Computed values

Calculations on a tin–indium defect pair (Sn_Hf–In_Hf) in monoclinic hafnia (charge 0, spin 1/2, about C1 symmetry, nucleus: Hf with 7 O at 2.04 to 2.22 Å, 2.22 Å from the atom with the most spin) with r2SCAN on HSE06 geometries (remark: a lower, rearranged state exists; the isotropic part lacks core polarization) yield an isotropic ¹⁷⁷Hf hyperfine coupling a of -14.7 MHz and an axial ¹⁷⁷Hf hyperfine coupling b (A∥ = a + 2b) of -0.62 MHz. Calculations on C on O's site next to Si on Hf's site in HfZrO4 (Pc) (polar orthorhombic phase, Hf and Zr in alternate (001) planes, charge -1, spin 1/2, on the O site with 2 Hf and 2 Zr at a mean 2.19 Å, about C1 symmetry, nucleus: Hf with 6 O at 2.04 to 2.36 Å and 1 C at 2.35 Å, 2.35 Å from the atom with the most spin) with DD-PBE0 on HSE06 geometries (remark: this charge is never the stable one; the isotropic part lacks core polarization) yield an isotropic ¹⁷⁷Hf hyperfine coupling a of 66.3 MHz and an axial ¹⁷⁷Hf hyperfine coupling b (A∥ = a + 2b) of 9.50 MHz. Calculations on a titanium–phosphorus defect pair (Ti_Hf–P_Si) in zircon-type hafnium orthosilicate (charge 0, spin 1/2, about C2v symmetry, nucleus: Hf with 8 O at 2.11 to 2.27 Å, 3.71 Å from the atom with the most spin, mean of 2 alike) with PBEsol on HSE06 geometries (remark: hardly checked against measurements for such a metal; the isotropic part lacks core polarization) yield an isotropic ¹⁷⁷Hf hyperfine coupling a of 4.14 MHz and an axial ¹⁷⁷Hf hyperfine coupling b (A∥ = a + 2b) of 0.43 MHz.